DFT results

Cr3MnGaIn (space group P4mm, No. 99) by PBEsol => density of states within about 0.2 eV of the Fermi level 0.840 states/eV per atom
defect chalcopyrite ZnGa2S4 (space group I-4) by r2SCAN => hole mass (harmonic mean over directions) 0.489 m_e
SnSi3O8 (space group C2/m), +3% shear strain between [100] and [010] by LDA => calculated band gap 2.80 eV
InS (space group P63/mmc, No. 194), atoms initially in the NiAs-type arrangement by r2SCAN+rVV10 (remark: doubtful: it includes the strain energy of another functional's geometry) => energy relative to the P63/mmc structure 187.5 meV/atom
Ge2Si5C5 (space group Cm, No. 8), +1.12% shear deformation between [010] and [100] by r2SCAN+D3(BJ) => mean distance to the nearest neighbour 1.828 Å, shortest distance from Ge to its first shell of neighbours 1.896 Å, longest distance from Ge to its first shell of neighbours 2.967 Å
marcasite-type RuAs2 (space group Pnnm, No. 58), (001) plane strained biaxially by +1% by r2SCAN => mean electron effective mass 0.74 electron masses
B1 RbBr by PBE0 => calculated smallest direct gap 6.165 eV [experiment: band gap = 7.4 eV (rocksalt)]
K2Si2O5 (space group I41/a, No. 88) by MACE-MPA-0 (machine-learned potential) => bulk modulus 67 GPa
AgCu3Mn2F12 (space group Cmmm, No. 65) by PBE+U => formation energy -2.15 eV per atom
Na2O (space group Pnma), +2% uniaxial strain along [100] by PBE => lattice constant a 6.249 Å, lattice constant b 3.741 Å, lattice constant c 7.102 Å, density 2.479 g/cm³, mean distance to the nearest neighbour 2.371 Å, shortest distance from Na to its first shell of neighbours 2.361 Å [experiment: unstrained Na2O (Fm-3m): density = 2.395 g/cm³]
TiO2 (space group P42/nmc, No. 137), in the unit cell of HfO2 by PBE (remark: without LO-TO splitting) => highest zone-center phonon frequency 563 cm⁻¹ [experiment: unstrained TiO2 (rutile, P42/mnm): highest zone-centre phonon = 826 cm⁻¹ (Raman-active B2g mode)]
ZrGe3O8 (space group C222, No. 21), (001) plane strained biaxially by +0.5% by PBE => mean electron effective mass 0.38 electron masses